Task: estimate the r²SCAN+rVV10 result for amorphous InGaZnO₄ with OH (rearranged, 5.2 HCl adsorbed per nm²) (1.16 nm^2 surface supercell) (remark: a rebuilt layer, which a real surface needn't reach; one patch of a glass that a learned potential made).
Answer: mean Bader charge after the modification (surface Ga bonded to 1 Cl of the added atoms) 1.90 e, mean length of the intact back bonds to O before the modification (surface Ga bonded to 1 Cl of the added atoms) 1.843 Å and mean length of the intact back bonds to O after the modification (surface Ga bonded to 1 Cl of the added atoms) 1.859 Å